Computed values

Tutton salt Rb$_{2}$Co(SO$_{4}$)$_{2}$·6H$_{2}$O; r²SCAN+U; 3p orbital population per S atom (occupied states): 1.2; DOS-weighted average of E − E$_{VBM}$ over occupied S 3p states: -6.30 eV; 2p orbital population per O atom (occupied states): 5.0; DOS-weighted average of E − E$_{VBM}$ over occupied O 2p states: -3.71 eV
tetragonal Ba1 Ge3 Ir1 (I4mm); r2SCAN; C$_{11}$: 156 GPa; C$_{12}$: 53.7 GPa; C$_{13}$: 56.8 GPa; C$_{33}$: 162 GPa; C$_{44}$: 44.3 GPa; C$_{66}$: 49.8 GPa
orthorhombic Bi2 In1 O7 Ta1 (Imma); r2SCAN; compression modulus: 163 GPa
orthorhombic Al12 Fe1 V1 (Amm2); r2SCAN; calculated energy band gap: 0.0 eV
CsKEu2Bi2 (P4mm); r²SCAN+rVV10 shifted to the HSE06 gap; refractive index perpendicular to the c axis at 589 nm: 2.64; refractive index at 589 nm for light polarized along c: 2.63
hexagonal K1 O9 Si2 V3 (P6$_{3}$/mmc); r²SCAN+U; largest sphere-integrated spin magnetic moment: 1.47 μB; total energy of the lowest non-AM ordering minus that of the lowest AM ordering: -2.9 meV per magnetic atom
rhombohedral Ir2 Mg1 Sc4 (R-3m); r2SCAN (remark: metallic, and in good metals electrons carry most of the heat); ratio of bulk modulus to shear modulus: 5.03; longitudinal speed of sound: 4.38 km/s; shear-wave speed c$_{s}$: 1.73 km/s; Debye velocity: 1.97 km/s; Debye temperature (Θ$_{D}$): 216 K; minimum phonon thermal conductivity: 0.60 W/(m K)
monoclinic C$_{8}$H$_{20}$N$_{10}$Ni (P2$_{1}$/c); r²SCAN with spin–orbit coupling; magnitude of the valence-band spin splitting: 0.00 meV; coefficient α of the SOC-induced valence-band spin splitting: 0.00 eV Å; spin splitting of the conduction band: 0.00 meV; SOC-induced spin-splitting parameter α (conduction band): 0.00 eV Å
orthorhombic Ir2 Rh1 (Immm); r2SCAN; Rh–Ir nearest-neighbor distance: 2.69 Å
monoclinic Ag2 Ba1 Se2 Si1 Te2 (C2); r²SCAN with spin–orbit coupling; magnitude of the valence-band spin splitting: 7 meV; coefficient α of the SOC-induced valence-band spin splitting: 0.29 eV Å; spin splitting of the conduction band: 5 meV; SOC-induced spin-splitting parameter α (conduction band): 0.21 eV Å
Cs2Cr2O7 (C2/c); r2SCAN; distance to the convex hull: 0.0 meV/atom; E$_{coh}$ per atom: 4.61 eV per atom; volumetric mass density: 3.63 g/cm^3
LaPt3Ge (I4mm); r2SCAN; average Bader charge of La: 1.69 e; average Bader charge of Pt: -0.73 e; average Bader charge of Ge: 0.49 e